HSE predicts that phosphorus on the aluminum site in alpha-Al2O3 (charge -1, spin 1/2, about C3 symmetry, nucleus: Al with 6 O at 1.85 to 1.99 Å, 4.62 Å from the atom with the most spin, mean of 3 alike) (remark: the isotropic part lacks core polarization) has a principal ²⁷Al hyperfine coupling of smallest magnitude of 1.74 MHz, an intermediate-magnitude principal component of A(²⁷Al) of 1.85 MHz and a ²⁷Al principal hyperfine constant Aii (largest in magnitude) of 2.88 MHz. HSE gives a vacancy of Al in wurtzite AlN [P63mc] (charge -2, spin 1/2, about Cs symmetry, nucleus: Al with 4 N at 1.87 to 1.90 Å, 1.87 Å from the atom with the most spin, mean of 2 alike) (remark: the isotropic part lacks core polarization) a principal ²⁷Al hyperfine coupling of smallest magnitude of -26.9 MHz, an intermediate-magnitude principal component of A(²⁷Al) of -30.2 MHz and a ²⁷Al principal hyperfine constant Aii (largest in magnitude) of -30.8 MHz.